First-principles data

We ran SevenNet-l3i5 (machine-learned potential) on Ni8Pt3Fe in P2/m (under biaxial strain of -1.5% in the (100) plane) and found that its total energy per atom referenced to zero strain is 5.036 meV per atom and its average in-plane stress (σ_xx + σ_yy)/2 (tensile > 0) is -4.487 GPa.